First-principles data

Q: What does rVV10 give for ZrSnTe4 (C2/m)?
A: The mean atomic volume is 32.7 Å³ per atom.

Q: What does PBE+D3(BJ) give for a 2D sheet of HfSTe (P3m1) (2 ML) (remark: doubtful)?
A: The work function Φ is 4.64 eV.

Task: estimate the GGA-PBEsol result for vanadium replacing Mn in MgMnS3 (R-3) (1 of 6 replaced).
Answer: substitution energy E_sub -0.56 eV

Task: estimate the r²SCAN result for Bi replacing Ge (Bi_{Ge}) (site 4 of 7) in Ge7Si5 (Cm) (1 of 21 replaced).
Answer: a-axis lattice constant 14.67 angstrom, cell length b 3.970 angstrom, c-axis length 9.422 angstrom, doped-site bond distance d_avg, averaged over the 4 nearest neighbours 2.662 angstrom and relative variation of the volume per atom 2.202 %

Q: What does GGA-PBE give for the (111) surface of Co (Fm-3m) (6.1 Å film)?
A: The surface energy per unit area is 2.16 J/m^2.
In experiments on Co (Fm-3m), the mean surface energy is 1.95 J/m² (solid-vapour, near melting point).

Q: What does PBE+D2 give for Ga2TeSSe (Cc)?
A: The hole eff. mass (directional harmonic avg.) is 0.332 mₑ.

Q: What does PET-OMAD-S (machine-learned potential) give for Si8Ge6SnC (Cm)?
A: The formation energy from the elements is 0.16 eV per atom.

Task: estimate the HSEsol result for the KO3Br (11-20) surface (R3m) (11.8-Å-thick slab).
Answer: ionization potential (IP) 7.62 eV

Task: estimate the GGA-PBEsol result for the α-cadmium sulfate (100) surface (16.3-Å-thick slab).
Answer: electron affinity 4.68 eV

Q: What does GGA-PBE give for C replacing N (C_{N}) (next to 3 Ti and 3 Zr) in HfZrTiN3 (P3m1) (1 of 12 replaced)?
A: The density of states within about 0.4 eV of the Fermi energy is 0.323 states/eV per atom.

Q: What does PBE0@PBE give for Zn2CdS3 (Cmc21)?
A: The computed energy band gap is 3.64 eV.

Q: What does GGA-PBE give for the (10-10) surface of Ti4Al2CN (P-3m1) (10.5 Å film)?
A: The surface energy per unit area is 2.55 J/m^2.

Task: estimate the GGA-PBEsol result for Hg replacing In (Hg_{In}) in InGa3Al2N6 (P-4m2) (1 of 4 replaced) (remark: doubtful).
Answer: net spin magnetisation per cell 0.335 Bohr magnetons and highest spin moment of any atom 0.056 Bohr magnetons

Q: What does MACE-MPA-0 (machine-learned potential) give for the TiMo3CN (010) surface (Imm2) (8.5-Å-thick slab)?
A: The surface energy per unit area is 2.04 J/m^2.

Task: estimate the GGA-PBEsol result for neutral antisite Al on the P sublattice (Al_{P}) (next to 4 Ga) in ordered Ga0.75Al0.25P (Pmm2) (relative to the pure elements, supercell of 32 atoms).
Answer: ΔE_f 3.25 eV

Q: What does GGA-PBEsol give for the (111) surface of Co3Mn (Pm-3m) (5.9 Å film) (remark: doubtful)?
A: The surface energy per unit area is 2.87 J/m^2.

Q: What does HSE give for a (110)-oriented film of gallium phosphide (approximately 8 Å thick)?
A: The computed smallest direct gap is 2.533 eV.

Q: What does HSE03 give for Al replacing Ge (Al_{Ge}) (site 3 of 3) in ordered Ge1.5Si1.5N4 (Pm) (8.33% Al-doped)?
A: The computed maximum gap around the Fermi energy is 3.884 eV, the computed E_LUMO − E_HOMO is 0.130 eV, the net spin magnetisation per cell is 1 Bohr magnetons and the highest spin moment of any atom is 0.338 Bohr magnetons.

Q: What does DFT-LDA give for the (111) surface of alpha′-Ag3In (Pm-3m) (4.8 Å film)?
A: The computed energy band gap is 0.00 eV.

Q: What does rVV10 give for a sheet of TaWSe4 (C2/m) (2 layers)?
A: The work function Φ is 5.46 eV.

Task: estimate the MS2 result for Bi replacing Si (Bi_{Si}) (next to 2 Ge, 1 Pb and 1 Si) in PbSi3Ge4 (Pm) (16.7% Bi-doped).
Answer: computed E_LUMO − E_HOMO 0.000 eV

Task: estimate the r2SCAN+rVV10 result for LiAg3Se2 (C2/m) (remark: doubtful: so small a gap may close between the k-points).
Answer: computed energy band gap 0.07 eV

Task: estimate the RPBE result for B replacing Si (B_{Si}) (site 2 of 2) in ordered Hf0.5Zr0.5SiO4 (I-4m2) (25% B-doped).
Answer: net spin magnetisation per cell 1 Bohr magnetons and highest spin moment of any atom 0.136 Bohr magnetons

Q: What does GGA-PBEsol give for the SnCdTe2 (11-20) surface (R-3m) (8.7-Å-thick slab)?
A: The surface energy per unit area is 0.32 J/m^2.

Q: What does HSE give for a 2D sheet of ZnPTe3 (C2/m) (thickness 1 layer)?
A: The electron affinity is 4.07 eV.

Task: estimate the GGA-PBEsol result for a neutral Pt monovacancy (V_{Pt}) (next to 2 Pt, 6 Si and 2 Ti) in TiPtSi2 (Pm) (relative to the pure elements, supercell of 32 atoms).
Answer: ΔE_f 3.21 eV

Q: What does MACE-MPA-0+D3(BJ) (machine-learned potential) give for YInGa4Al2N8 (Cm)?
A: The mean atomic volume is 12.3 Å³ per atom.

Task: estimate the GGA-PBEsol result for ordered Sr1.5Ca1.5AuZn (Amm2).
Answer: mean atomic volume 29.5 Å³ per atom

Task: estimate the GGA-PBEsol result for Na8SnGeO6 (P1).
Answer: mean atomic volume 16.0 Å³ per atom

Task: estimate the SevenNet-0+D3(BJ) (machine-learned potential) result for a 2D sheet of BiSbSe2Te (C2/m) (2 ML).
Answer: cleavage energy 0.46 J/m^2

Q: What does r²SCAN give for the ordered ReSi0.5Ge0.5 (001) surface (P21) (9.7-Å-thick slab)?
A: The density of states within about 0.2 eV of the Fermi energy is 0.642 states/eV per atom.

Q: What does GGA-PBEsol give for Cd6S5Se (P3m1)?
A: The computed maximum gap around the Fermi energy is 0.734 eV and the computed E_LUMO − E_HOMO is 0.734 eV.